First-principles data

trigonal SrGaSiH [#156], (11$\bar{2}$0) facet, 6.3 Å thin film by HSE06@PBE => computed band gap 0.41 eV
WC-type molybdenum mononitride [#187], (11$\bar{2}$0) facet, 8.5 Å thin film by DFT-PBE => work function 4.33 eV; vs experimental value: MoN (phase not stated): work function 5.33 eV (capacitor top electrode material)
monoclinic ZnWO$_{4}$ (zinc tungsten oxide) [#13], (001) facet, 7.5 Å thin film by DFT-PBEsol => electron affinity 5.04 eV
cubic Ba (barium metal) [#229] by DFT-PBE => Poisson's ratio (Hill average) 0.233; vs experimental value: Poisson's ratio 0.276 (bcc (A2))
PtHg2GaPb2 [R-3m] by SevenNet-0 (machine-learned potential) (remark: doubtful: it relaxed to a cell whose proportions differ from the given one's by over 8%) => elastic constant C44 6.91 GPa, Poisson's ratio (Hill average) 0.420, longitudinal speed of sound in a polycrystal 1.982 km/s, transverse speed of sound in a polycrystal 0.734 km/s, elastic Debye temperature 83.02 K
orthorhombic WMo$_{2}$ [#69], (010) facet, 8.9 Å thin film by DFT-PBE => density of states within about 0.2 eV of the Fermi level 0.910 states/eV per atom
hexagonal Cu$_{3}$Sn [#194], (0001) facet, 4.3 Å thin film by WC => density of states within about 0.2 eV of the Fermi level 0.421 states/eV per atom
Si3GeSn2 [P3m1], neutral Ge vacancy, 24-atom cell, from the pure elements by DFT (LDA) (remark: doubtful: it includes the strain energy of another functional's geometry) => formation energy 2.03 eV
rhombohedral Na$_{2}$BiSbO$_{6}$ [#146] by DFT (LDA) (remark: doubtful: it includes the strain energy of another functional's geometry) => energy of mixing from NaSbO3 and NaBiO3 in the R-3 structure 2.041 meV/atom
monoclinic Ta$_{2}$Si$_{3}$C$_{5}$ [#8], C-site As (site 2 of 5), 1/15 substitution by DFT-PBE => lattice constant a 5.603 Å, lattice constant b 3.235 Å, lattice constant c 13.95 Å, mean distance from the doped site to its 4 nearest neighbours 2.392 Å, change in volume per atom 4.053 %
Mg4SnSiO8 [F-43m] by vdW-DF-cx => formation energy -2.62 eV per atom
orthorhombic TaNbO$_{5}$ [#31], (100) facet, 9.6 Å thin film by SevenNet-l3i5 (machine-learned potential) => surface energy 0.75 J/m²
La3Sn7 [Cmmm], (100) surface, 9.1 Å film by PW91 => work function 3.30 eV
tetragonal TiNbRu$_{4}$Al$_{2}$ [#123], neutral Ti antisite on the Al site (site 2 of 2), 32 atoms/cell by DFT-PBEsol => density of states within about 0.4 eV of the Fermi level 0.518 states/eV per atom
Ir4ZnAlB4 [C2/m], (110) surface, 11.3 Å film by DFT-PBEsol => mean distance to the nearest neighbour 2.168 Å, distance between the film's outermost nuclei 10.48 Å, shortest distance between two atoms 1.935 Å
trigonal ScCuTe$_{2}$ [#156], (11$\bar{2}$0) facet, 8.5 Å thin film by DFT-PBE => surface energy 0.36 J/m²
InGaP2 [Cm], neutral Ga vacancy (site 1 of 3), 36-atom cell, from the pure elements by MACE-MPA-0+D3(BJ) (machine-learned potential) => formation energy 2.80 eV
tetragonal K$_{2}$AgCl$_{3}$ [#139] by DFT-PBE => volume 28.8 Å³ per atom
trigonal ordered Mg$_{0.75}$Hg$_{0.25}$S$_{0.25}$Te$_{0.75}$ [#156], (11$\bar{2}$0) facet, 11.1 Å thin film by PW91 => computed band gap 1.79 eV
WMoS3Se [P3m1], neutral Mo vacancy, 24-atom cell by PBE+D3(BJ) (remark: doubtful: the moment doesn't fit the electron count, so bands are partly filled on this k-mesh) => net spin moment of the cell 1.125 μB, largest spin moment on one atom 0.137 μB
CoAl5 [P2/m], neutral Al vacancy (next to 10 Al and 2 Co), 36-atom cell, Al-rich by DFT-PBEsol => formation energy 0.73 eV
trigonal ordered In$_{0.25}$Ga$_{0.75}$Te$_{0.5}$Se$_{0.5}$ [#156], neutral Ga antisite on the Te site (site 1 of 2), 32 atoms/cell by PBE+D3(BJ) (remark: doubtful: the moment doesn't fit the electron count, so bands are partly filled on this k-mesh) => computed gap between filled and empty levels 0.000 eV
SiGe [R-3m], (11-20) surface, 7.9 Å film, hydrogen-capped by hybrid DFT (HSE06) => electron affinity 3.24 eV
tetragonal WGeSi [#107], Si-site Al, 1/9 substitution by DFT-PBEsol => density of states within about 0.4 eV of the Fermi level 0.215 states/eV per atom